PBEsol predicts that the (100) FeB-type titanium monosilicide surface (Pnma) (9.8 Å slab) has an electronic DOS in a window of about ±0.2 eV centered on the Fermi energy of 0.586 states/eV per atom. PBEsol predicts that AgCuSn (I4/mmm) has an electronic DOS in a window of about ±0.2 eV centered on the Fermi energy of 0.322 states/eV per atom. PBEsol predicts that the (001) surface of Ru2GaBi (P21) (5.1 Å film) has an electronic DOS in a window of about ±0.2 eV centered on the Fermi energy of 0.673 states/eV per atom. PBE gives GaAlNAs (R3m) an electronic DOS in a window of about ±0.2 eV centered on the Fermi energy of 0.153 states/eV per atom and an average electron speed at the Fermi level of 4.756 10⁵ m/s. r2SCAN+D3(BJ) gives SnSi4CGe4 (Imm2) an electronic DOS in a window of about ±0.2 eV centered on the Fermi energy of 0.099 states/eV per atom. r2SCAN predicts that a film with its surfaces parallel to the (110) planes of LaCu2In (about 7 Å thick, with scandium in place of the outermost indium) has an electronic DOS in a window of about ±0.2 eV centered on the Fermi energy of 0.916 states/eV per atom. PBE predicts that the (001) W2Mo surface (I4/mmm) (18.9 Å slab) has an electronic DOS in a window of about ±0.2 eV centered on the Fermi energy of 0.812 states/eV per atom. PBEsol gives the (111) PtAg3 surface (Pm-3m) (9.3 Å slab) an electronic DOS in a window of about ±0.2 eV centered on the Fermi energy of 0.281 states/eV per atom. BLYP gives the (11-20) ZrMoN2 surface (P-6m2) (9.0 Å slab) an electronic DOS in a window of about ±0.2 eV centered on the Fermi energy of 0.700 states/eV per atom. PW91 gives the (110) surface of Ti (Fm-3m) (10.0 Å film) an electronic DOS in a window of about ±0.2 eV centered on the Fermi energy of 1.637 states/eV per atom. PBE predicts that the (100) Zr3Si2 surface (P4/mbm) (10.7 Å slab) has an electronic DOS in a window of about ±0.2 eV centered on the Fermi energy of 1.002 states/eV per atom. LDA gives a film with its surfaces parallel to the (0001) planes of tantalum disilicide (about 9 Å thick, with tungsten in place of the outermost tantalum) an electronic DOS in a window of about ±0.2 eV centered on the Fermi energy of 0.600 states/eV per atom. PBE predicts that copper monotelluride (Fm-3m) has an electronic DOS in a window of about ±0.2 eV centered on the Fermi energy of 0.493 states/eV per atom and an average electron speed at the Fermi level of 9.614 10⁵ m/s. PBEsol predicts that the (001) marcasite-type chromium diantimonide surface (6.3 Å slab) has an electronic DOS in a window of about ±0.2 eV centered on the Fermi energy of 0.585 states/eV per atom, an electron spin polarization in an energy window around EF of 0.55 % and a maximum site-projected spin moment of 3.413 μB. PBEsol gives the (110) surface of LuReNiAl (F-43m) (4.4 Å film) an electronic DOS in a window of about ±0.2 eV centered on the Fermi energy of 0.948 states/eV per atom. r2SCAN+D3(BJ) predicts that a 2D form of PdPtSTe (R3m) (2L) has an electronic DOS in a window of about ±0.2 eV centered on the Fermi energy of 0.511 states/eV per atom. PBE gives the (101) surface of CoNiSi4 (P4/mmm) (6.2 Å film) (remark: doubtful) an electronic DOS in a window of about ±0.2 eV centered on the Fermi energy of 0.228 states/eV per atom. PBEsol gives the (001) surface of EuO (Fm-3m) (5.1 Å film) (remark: doubtful) an electronic DOS in a window of about ±0.2 eV centered on the Fermi energy of 0.911 states/eV per atom and an electron spin polarization in an energy window around EF of 90.58 %. PBEsol gives the (100) TiVGeSi3 surface (C2) (4.1 Å slab) an electronic DOS in a window of about ±0.2 eV centered on the Fermi energy of 0.528 states/eV per atom. PBE predicts that a 2D form of Hf2ZrSe3Te3 (Cm) (1-layer-thick film) has an electronic DOS in a window of about ±0.2 eV centered on the Fermi energy of 0.173 states/eV per atom. LDA gives a (100) film of Ag3Sn (about 7 Å thick, with Ni for the outermost Ag) (remark: doubtful) an electronic DOS in a window of about ±0.2 eV centered on the Fermi energy of 0.728 states/eV per atom. PBEsol predicts that FeCo3 (P-6m2) has an electronic DOS in a window of about ±0.2 eV centered on the Fermi energy of 1.106 states/eV per atom, an average electron speed at the Fermi level of 2.606 10⁵ m/s, an electron spin polarization in an energy window around EF of -30.62 % and a maximum site-projected spin moment of 2.095 μB. PBEsol predicts that the (001) rutile vanadium dioxide surface (5.6 Å slab) has an electronic DOS in a window of about ±0.2 eV centered on the Fermi energy of 0.510 states/eV per atom, an electron spin polarization in an energy window around EF of 91.80 % and a maximum site-projected spin moment of 1.098 μB. PBE gives the (0001) surface of Ni3Sn (P63/mmc) (4.3 Å film) an electronic DOS in a window of about ±0.2 eV centered on the Fermi energy of 1.456 states/eV per atom.